DFT results

1. Ge3SiS8 (space group P-42m): ensemble Monte Carlo (on r2SCAN's valleys corrected by HSE06) fall of the electrons' velocity between the field of its maximum and twice that field 7 %, maximum drift velocity of electrons 1.16 10⁷ cm/s, field at which electrons reach 90% of their maximum velocity 87 kV/cm, electron mobility along the field by Monte Carlo 220 cm²/(V s), mean energy of electrons at 100 kV/cm 0.097 eV, mean velocity of electrons over their first 50 nm at 100 kV/cm 1.08 10⁷ cm/s
2. As1 Ca2 Cu1 P2 Zn2 (space group P63mc, #186): hybrid DFT (HSE06) calculated least direct gap 1.27 eV
3. MgMo2O7 (space group P21): DFT (r2SCAN) density 3.17 g/cm³, energy above competing phases 41 meV/atom, cohesive energy 5.57 eV/atom
4. Ir1 O4 Rh1 (space group Cmmm, #65): DFT (r2SCAN) shear modulus 107 GPa, Young's modulus 284 GPa
5. Be1 Si1 Zr1 (space group P63/mmc, #194): DFT (r2SCAN) calculated band gap 0.00 eV
6. 6H-BaRuO3(10-10) surface: DFT (r2SCAN) work function 3.29 eV
7. BaN4 (space group Pmmn): DFT (r2SCAN) formation energy -0.33 eV per atom
8. Ag2HfO3 (space group R3c), (11-20) surface: DFT (r2SCAN) ionization energy 5.82 eV
9. MgNiGeO4 (space group Imma), temperature: 300: r2SCAN+U+rVV10 share of the heat-carrying phonons' scattering that is by four-phonon collisions at 300 K by the Boltzmann equation in r2SCAN+U 2.6 %, free path beyond which half of the heat is carried at 300 K by the Boltzmann equation in r2SCAN+U 151.2 nm
10. Rb4Si5O12 (space group P42/n), temperature: 300: DFT (r2SCAN) lattice thermal conductivity in its best direction at 300 K by the Boltzmann equation in r2SCAN 2.74 W/(m K), mean lattice thermal conductivity with one isotope of each element at 300 K by the Boltzmann equation in r2SCAN 1.75 W/(m K), share of the heat-carrying phonons' scattering that is by four-phonon collisions at 300 K by the Boltzmann equation in r2SCAN 10.0 %, free path beyond which half of the heat is carried at 300 K by the Boltzmann equation in r2SCAN 14.0 nm, lattice thermal conductivity along a at 300 K by the Boltzmann equation in r2SCAN 1.23 W/(m K), lattice thermal conductivity along b at 300 K by the Boltzmann equation in r2SCAN 1.23 W/(m K)
11. W3ReC4 (space group P-6m2): Meep, on r2SCAN wire-grid extinction ratio at 365 nm 49.4 dB, wire-grid transmittance at 365 nm 59 %
12. Al2 Sn1 Te1 (space group I-42d, #122), temperature: 300: DFT (r2SCAN) lattice thermal conductivity in its best direction at 300 K by the Boltzmann equation in r2SCAN 19.42 W/(m K), mean lattice thermal conductivity with one isotope of each element at 300 K by the Boltzmann equation in r2SCAN 19.71 W/(m K), share of the heat-carrying phonons' scattering that is by four-phonon collisions at 300 K by the Boltzmann equation in r2SCAN 13.0 %, free path beyond which half of the heat is carried at 300 K by the Boltzmann equation in r2SCAN 255.0 nm, lattice thermal conductivity along a at 300 K by the Boltzmann equation in r2SCAN 19.42 W/(m K), lattice thermal conductivity along b at 300 K by the Boltzmann equation in r2SCAN 19.42 W/(m K)